Simulation summary

shorted FeCAP made of (001)-oriented Pca21 Hf<sub>0.5</sub>Zr<sub>0.5</sub>O<sub>2</sub> and (111)-oriented, titanium-terminated TiN electrodes, 8 cation planes thick, ordered alloy, rock-salt TiN strained to fit the film, abrupt single-domain model, polarization counted from cubic fluorite, with Hf in place of all the outermost cations at its top interface, polarized toward the top interface by PBEsol with a finer k-mesh on r2SCAN+rVV10 geometries (remark: the same calculation in HSE06 missed its lab check) → electron barrier (interface that the polarization points away from) 0.75 eV, electron barrier (interface that the polarization points toward) 0.85 eV, hole barrier (interface that the polarization points away from) 3.32 eV, hole barrier (interface that the polarization points toward) 3.21 eV
short-circuited RuAl/KNbO<sub>3</sub>/RuAl (001) heterostructure with Ru-terminated RuAl and with KNbO<sub>3</sub> in the tetragonal P4mm phase, 16 cation planes thick, ending in NbO2 below and KO above, CsCl-type RuAl strained to fit the film, abrupt single-domain model, polarized away from the top interface by PBEsol on r2SCAN+rVV10 geometries (remark: the same calculation in HSE06 missed its lab check; the electrode is strained by up to 5.8%; sensitive to the k-mesh; carriers spilled into the film in r2SCAN+rVV10, so barriers and fields reflect a pinned band edge, not the interface) → electron barrier (interface that the polarization points away from) 0.05 eV, electron barrier (interface that the polarization points toward) -0.40 eV, hole barrier (interface that the polarization points away from) 1.49 eV, hole barrier (interface that the polarization points toward) 1.95 eV
shorted FeCAP made of (001)-oriented Pca21 ZrO<sub>2</sub> and (111)-oriented, titanium-terminated TiN electrodes, 10 cation planes thick, rock-salt TiN strained to fit the film, abrupt single-domain model, polarization counted from cubic fluorite by TASK on r2SCAN+rVV10 geometries (remark: the same calculation in HSE06 missed its lab check; a band edge is near the Fermi level in r2SCAN+rVV10, so carriers may spill into the film; electrons in the film probably pin an interface's barrier) → electron barrier (interface that the polarization points away from) 1.07 eV, electron barrier (interface that the polarization points toward) 0.11 eV, hole barrier (interface that the polarization points away from) 4.07 eV, hole barrier (interface that the polarization points toward) 5.03 eV
metal-ferroelectric-metal stack of (111)-oriented Pca2_1 Hf<sub>0.5</sub>Zr<sub>0.5</sub>O<sub>2</sub> and Rh(111) electrodes at zero bias, 6 cation planes thick, ordered alloy, fcc Rh strained to fit the film, abrupt single-domain model, polarization counted from cubic fluorite, with 1 O added for each outermost cation at its top interface, polarized away from the top interface by PBEsol with a finer k-mesh on r2SCAN+rVV10 geometries (remark: the same calculation in HSE06 missed its lab check) → electron barrier (interface that the polarization points away from) 2.41 eV, electron barrier (interface that the polarization points toward) 1.90 eV, hole barrier (interface that the polarization points away from) 1.54 eV, hole barrier (interface that the polarization points toward) 2.06 eV
parallel-plate capacitor of wurtzite-type Al<sub>0.67</sub>Sc<sub>0.33</sub>N(0001) with both Mo(110) plates grounded, 8 cation planes thick, ordered alloy with zigzag chains of the rarer cation, bcc Mo strained to fit the film, abrupt single-domain model, with 1/3 N removed for each outermost cation at its top interface, polarized toward the top interface by PBEsol on r2SCAN+rVV10 geometries (remark: the same calculation in HSE06 missed its lab check) → electron barrier (interface that the polarization points away from) 0.84 eV, electron barrier (interface that the polarization points toward) 0.79 eV, hole barrier (interface that the polarization points away from) 1.98 eV, hole barrier (interface that the polarization points toward) 2.03 eV
ferroelectric o-phase (Pca21) HfO<sub>2</sub> (001) layer between two grounded W (110) contacts, 8 cation planes thick, bcc W strained to fit the film, abrupt single-domain model, polarization counted from cubic fluorite, with 1 O removed for each outermost cation at its top interface, polarized away from the top interface by PBEsol on r2SCAN+rVV10 geometries (remark: the same calculation in HSE06 missed its lab check) → electron barrier (interface that the polarization points away from) 1.45 eV, electron barrier (interface that the polarization points toward) 2.06 eV, hole barrier (interface that the polarization points away from) 2.97 eV, hole barrier (interface that the polarization points toward) 2.36 eV
a shorted capacitor of polar (Pca21) ZrO2 (001) between Mo(110) electrodes, 10 cation planes thick, bcc Mo strained to fit the film, abrupt single-domain model, polarization counted from cubic fluorite by HSE06 band edges on the r2SCAN+rVV10 line-up (remark: this method missed its lab check) → electron barrier (interface that the polarization points away from) 1.84 eV, electron barrier (interface that the polarization points toward) 1.81 eV, hole barrier (interface that the polarization points away from) 3.70 eV, hole barrier (interface that the polarization points toward) 3.73 eV
ferroelectric o-phase (Pca21) HfO<sub>2</sub> (001) layer between two grounded Nb (110) contacts, 8 cation planes thick, bcc Nb strained to fit the film, abrupt single-domain model, polarization counted from cubic fluorite by LDA on r2SCAN+rVV10 geometries (remark: the same calculation in HSE06 missed its lab check) → electron barrier (interface that the polarization points toward) 1.60 eV
ferroelectric o-phase (Pca21) HfO<sub>2</sub> (001) layer between two grounded Cr (110) contacts, 8 cation planes thick, bcc Cr strained to fit the film, abrupt single-domain model, polarization counted from cubic fluorite by PBEsol on r2SCAN+rVV10 geometries (remark: the same calculation in HSE06 missed its lab check; the electrode is strained by up to 5.4%; sensitive to spin) → electron barrier (interface that the polarization points away from) 1.41 eV, electron barrier (interface that the polarization points toward) 1.57 eV, hole barrier (interface that the polarization points away from) 2.98 eV, hole barrier (interface that the polarization points toward) 2.82 eV
(0001)-oriented wurtzite ZnO between short-circuited (110)-oriented RuAl electrodes, 8 cation planes thick, CsCl-type RuAl strained to fit the film, abrupt single-domain model by LDA on r2SCAN+rVV10 geometries (remark: the same calculation in HSE06 missed its lab check; the electrode is strained by up to 6.2%; an electrode reconstructed; carriers spilled into the film in r2SCAN+rVV10, so barriers and fields reflect a pinned band edge, not the interface) → electron barrier (interface that the polarization points away from) -1.05 eV, electron barrier (interface that the polarization points toward) -0.04 eV, hole barrier (interface that the polarization points away from) 1.80 eV, hole barrier (interface that the polarization points toward) 0.79 eV
shorted metal/ferroelectric/metal capacitor with a tetragonal PbTiO<sub>3</sub> (001) film (space group P4mm) between a SrO-ended SrRuO<sub>3</sub>(001) bottom contact and an Al(001) top contact, 17 cation planes thick, ending in TiO2, cubic perovskite SrRuO3 and fcc Al strained to fit the film, abrupt single-domain model, polarized away from the top interface, reached by spontaneous reversal from the opposite polarity by RPBE on r2SCAN+rVV10 geometries (remark: the same calculation in HSE06 missed its lab check; an electrode reconstructed; carriers spilled into the film in r2SCAN+rVV10, so barriers and fields reflect a pinned band edge, not the interface) → electron barrier (interface that the polarization points away from) -0.15 eV, electron barrier (interface that the polarization points toward) -0.15 eV, hole barrier (interface that the polarization points away from) 1.88 eV, hole barrier (interface that the polarization points toward) 1.88 eV
(0001)-oriented WZ GaN between two shorted SrIrO<sub>3</sub>(001) electrodes terminated by IrO<sub>2</sub> planes, 8 cation planes thick, cubic perovskite SrIrO3 strained to fit the film, single domain by PBEsol on r2SCAN+rVV10 geometries (remark: the same calculation in HSE06 missed its lab check; an electrode reconstructed; an interface reacted; sensitive to spin; in GaN, electron barriers came out too high and hole barriers too low) → electron barrier (interface that the polarization points away from) 0.95 eV, electron barrier (interface that the polarization points toward) 0.78 eV, hole barrier (interface that the polarization points away from) 0.97 eV, hole barrier (interface that the polarization points toward) 1.14 eV